DFT results

MoN$_{2}$Ta [P$\bar{6}$m2] / r²SCAN / mean atomic volume 10.4 Å3/atom
AuInO$_{2}$ [P6$_{3}$/mmc] / GGA-PBEsol / volumetric mass density 9.731 g/cc / lattice parameter along the a axis 3.314 Å